| formula | space group | case | method | remark | result |
|---|---|---|---|---|---|
| an extra La atom in hydrogenated amorphous silicon carbonitride (SiCN:H) with 39% H | - | charge +3, mean over cells' lowest sites | r2SCAN meta-GGA | the glass is a bond-switching model | q_Bader(La) 2.05 e; net spin magnetization 0 μ_B |
| Rh | Fm-3m | lanthanum on a rhodium site at a coherent twin boundary (CTB) on (111) | r2SCAN meta-GGA | - | lanthanum Bader net charge at the nearest site to the fault plane 1.19 e; distance between lanthanum and its closest atom, for La on the site nearest the fault plane 2.772 Å; Bader charge of La far from the fault 1.19 e; shortest interatomic distance to La at a site far from the fault 2.764 Å; relaxation volume at a bulk-like site far from the fault plane 13.3 Å3 |
| interstitial La in amorphous SiOCN containing 11% H | - | charge: +1, configurational average over supercells | r2SCAN meta-GGA | the glass is a bond-switching model | QTAIM charge of La at the start of migration 2.23 e; total magnetic moment in the initial state of migration 0 μ_B; closest-atom distance from La at the starting site for migration 2.27 Å; strain energy of the glass in the initial state of migration 7.34 eV |
| excess La atom in non-crystalline SiO2 | - | charge: +1, configurational average over supercells | r2SCAN meta-GGA | a learned potential made the glass; an electronic state is unsure; a saddle is unconfirmed | Bader charge of La at the highest-energy point of the migration path 1.91 e; M_tot at the migration TS 0.5 μ_B; nearest-neighbor distance of La at the transition state of migration 2.19 Å; strain energy of the glass at the transition state of migration 8.23 eV |
| intermetallic Al3Sc | Pm-3m | vacancy-assisted lanthanum migration, substituting for Al, as a complex with a vacant Al site | r2SCAN meta-GGA | - | QTAIM charge of La in the ground-state configuration 0.65 e; m_La, lowest-energy state 0.0 μ_B; relaxation volume in the lowest-energy state 17.1 Å3; nearest lanthanum-scandium separation in the lowest-energy state 2.77 Å; nearest lanthanum-aluminum separation in the lowest-energy state 2.85 Å |
| La substituting for Ta in amorphous Ru50Ta50 | - | mean value over the sites sampled | r2SCAN meta-GGA | a learned potential made the glass | q_Bader(La) 0.95 e; atomic volume of La from Bader analysis 18.2 Å3; magnetic moment on La 0.0 μ_B; separation of the lanthanum atom from its closest neighbor 2.73 Å |
| hexagonal La2O3 | P-3m1 | interstitial H next to interstitial O, charge +1, on the O site with 6 La at 2.73 Å | r2SCAN meta-GGA | - | Bader effective charge of an individual La atom at a distance of 3.0 Å from the defect center 2.10 e; Bader effective charge of an individual O atom at a distance of 3.1 Å from the defect center -1.37 e; Bader effective charge of an individual La atom at a distance of 3.2 Å from the defect center 2.06 e; Bader effective charge of an individual O atom at a distance of 3.6 Å from the defect center -1.36 e; Bader effective charge of an individual O atom at a distance of 3.7 Å from the defect center -1.36 e; Bader effective charge of an individual O atom at a distance of 3.8 Å from the defect center -1.36 e |
| an extra La atom in amorphous Al2O3 | - | charge +3, mean over cells | r2SCAN meta-GGA | a learned potential made the glass | Bader charge of La at the highest-energy point of the migration path 2.12 e; M_tot at the migration TS 0 μ_B; nearest-neighbor distance of La at the transition state of migration 2.20 Å; strain energy of the glass at the transition state of migration 8.33 eV |
| Nb | Im-3m | La substituting for Nb at the unstable stacking fault for 1/2[1-11] slip on (110) | r2SCAN meta-GGA | - | lanthanum Bader net charge at the nearest site to the fault plane 0.33 e; distance between lanthanum and its closest atom, for La on the site nearest the fault plane 2.901 Å; Bader charge of La far from the fault 0.16 e; shortest interatomic distance to La at a site far from the fault 2.95 Å; relaxation volume at a bulk-like site far from the fault plane 8.6 Å3 |
| extra lanthanum atom in organosilicate glass (SiCOH) with one methyl group per three Si | - | net charge +2, mean of per-cell minimum-energy sites | r2SCAN meta-GGA | the glass is a bond-switching model | q_Bader(La) 2.08 e; net spin magnetization 1 μ_B |
| La substituting for Ta in amorphous Ta4N5 | - | mean value over the sites sampled | r2SCAN meta-GGA | a learned potential made the glass | q_Bader(La) 1.70 e; atomic volume of La from Bader analysis 18.1 Å3; magnetic moment on La 0.0 μ_B; separation of the lanthanum atom from its closest neighbor 2.33 Å |
| tungsten silicide (WSi2) | I4/mmm | vacancy-assisted lanthanum migration, substituting for Si, as a complex with a vacant Si site | r2SCAN meta-GGA | - | QTAIM charge of La in the ground-state configuration 0.85 e; m_La, lowest-energy state 0.0 μ_B; relaxation volume in the lowest-energy state 13.6 Å3; nearest lanthanum-tungsten separation in the lowest-energy state 2.47 Å; nearest lanthanum-silicon separation in the lowest-energy state 2.75 Å |
| an extra La atom in fluorosilicate glass (SiOF) with 7% F | - | charge +2, mean over cells' lowest sites | r2SCAN meta-GGA | the glass is a bond-switching model | q_Bader(La) 1.96 e; net spin magnetization 1 μ_B |
| interstitial La atom in OSG (SiCOH) with two methyl groups per three Si atoms | - | net charge +2, mean of per-cell minimum-energy sites | r2SCAN meta-GGA | the glass is a bond-switching model | q_Bader(La) 1.76 e; net spin magnetization 1 μ_B |
| a-C:H (36% H) containing one added La atom | - | charge: 0, configurational average over supercells | r2SCAN meta-GGA | the glass is a bond-switching model | QTAIM charge of La at the start of migration 1.71 e; total magnetic moment in the initial state of migration 1 μ_B; closest-atom distance from La at the starting site for migration 2.31 Å; strain energy of the glass in the initial state of migration 1.97 eV |
| interstitial La in organosilicate glass (SiCOH) with a methyl-to-Si ratio of 1 | - | net charge +1, mean of per-cell minimum-energy sites | r2SCAN meta-GGA | the glass is a bond-switching model | q_Bader(La) 2.11 e; net spin magnetization 0 μ_B |
| excess La atom in non-crystalline TaN | - | relaxed from the largest voids, site-averaged | r2SCAN meta-GGA | a learned potential made the glass | Bader charge of La at the transition state of the easiest hop 1.56 e; La Bader volume in the transition state for the lowest-barrier migration hop 19.3 Å3; magnetic moment of La at the easiest hop's saddle 0.0 μ_B; nearest-neighbour distance of La at the saddle point of the lowest-barrier hop 2.29 Å |
| excess La atom in non-crystalline InGaZnO4 | - | net charge +3, mean of per-cell minimum-energy sites | r2SCAN meta-GGA | a learned potential made the glass | q_Bader(La) 2.22 e; net spin magnetization 0 μ_B |
| W | Im-3m | La substituting for W at the unstable stacking fault for 1/2[11-1] slip on (112) | r2SCAN meta-GGA | - | lanthanum Bader net charge at the nearest site to the fault plane 0.67 e; distance between lanthanum and its closest atom, for La on the site nearest the fault plane 2.781 Å; Bader charge of La far from the fault 0.44 e; shortest interatomic distance to La at a site far from the fault 2.785 Å; relaxation volume at a bulk-like site far from the fault plane 7.8 Å3 |
| interstitial La in amorphous SiBCN containing 8% H | - | charge: +1, configurational average over supercells | r2SCAN meta-GGA | the glass is a bond-switching model | Bader charge of La at the highest-energy point of the migration path 2.11 e; M_tot at the migration TS 0 μ_B; nearest-neighbor distance of La at the transition state of migration 2.32 Å; strain energy of the glass at the transition state of migration 4.30 eV |
| intermetallic TiAl3 | I4/mmm | lanthanum dopant on an aluminum site, most stable of the symmetry-inequivalent sites | r2SCAN meta-GGA | - | La Bader charge 0.33 e; magnetic moment on the La atom 0.31 μ_B; relaxation volume 19.1 Å3; minimum La-Ti distance 2.86 Å; minimum La-Al distance 2.99 Å |
| Al | Fm-3m | cleavage along a (111) plane doped with La at Al sites, 1 La per 4 primitive in-plane unit cells (planar density 3.63 × 10¹⁴ cm⁻²), electrically neutral cell, cleaved between layers initially 2.30 Å apart, La on the relaxed fracture surface | r2SCAN meta-GGA | - | La Bader charge 1.00 e; minimum La-Al distance 3.084 Å; height of lanthanum relative to the outermost substrate atom 1.25 Å |